When a neutral As-on-P antisite (AsP) (site 2 of 2) in In6P2AsSb3 (Pmm2) (supercell size: 24 atoms) is calculated with GGA-PBEsol, the computed E_LUMO − E_HOMO is 0.000 eV.